AlNaGe [P4/nmm] was studied in DFT-PBEsol, where its electronic density of states near the Fermi level (within about 0.2 eV) equals 0.146 states/eV per atom, its direction-averaged Drude plasma frequency equals 1.899 eV, its bare in-plane plasma frequency ω_p,ab equals 2.305 eV, its bulk resistivity × MFP, directional mean equals 65.51 10⁻¹⁶ Ω m² and its basal-plane resistivity scaling figure of merit (ρ_0λ) equals 45.83 10⁻¹⁶ Ω m².
Within DFT-r2SCAN, CdMg2N2 [P-3m1] is found to have a lowest ω_opt(Γ) (< 0 if imaginary) of 102.6 1/cm.